First-principles data

Calculations on F on O's site next to interstitial H in alpha-Al2O3 (space group R-3c) (net spin 0 μB at charge +2 and 1 μB at charge +1, in a metastable form at charge +2) with r2SCAN (remark: one charge is never the lowest (negative U); the pair isn't bound at some charges) yield a configuration-coordinate difference ΔQ between the q = +2 and q = +1 equilibrium geometries of 2.32 amu^½ Å and a max. atomic displacement, +2/+1 of 0.99 Å.